Computed values

r²SCAN on HSE06 geometries predicts that Sn on Y's site in cubic Y2O3 (Ia-3) (charge 0, spin 1/2, on the Y site with 6 O at a mean 2.28 Å, about S6 symmetry, nucleus: Sn with 6 O at 2.27 to 2.28 Å, part of the defect and with the most spin) (remark: this charge is never the stable one; the isotropic part lacks core polarization) has an isotropic ¹¹⁹Sn hyperfine coupling a of -23794 MHz and an axial ¹¹⁹Sn hyperfine coupling b (A∥ = a + 2b) of -8.46 MHz.

HSE06 hybrid DFT predicts that the Ca_Sn defect in cassiterite (O2Sn) (charge +1, spin 3/2, about Cs symmetry, nucleus: Sn with 6 O at 2.00 to 2.13 Å, 2.13 Å from the atom with the most spin) (remark: the ground state is unsure; the isotropic part lacks core polarization) has an isotropic ¹¹⁹Sn hyperfine coupling a of 48.1 MHz and an axial ¹¹⁹Sn hyperfine coupling b (A∥ = a + 2b) of 1.63 MHz.